Computed values

crystal  symmetry  case  functional  thermal expansion anisotropy (α$_{max}$ − α$_{min}$ along the cell axes) from 300 K to 1600 K in MD with a universal potential [ppm/°C]
B2 Co2 Re1 V1  Pmn2$_1$  temperature: 1600  PET-MAD  1.3